First-principles data

- Fe6TeSe5 [R3], at 8 GPa: r2SCAN volume 16.6 Å³/atom
- Ba2Ge2S3Se3 [C2/m]: rev-vdW-DF2 volume 24.7 Å³/atom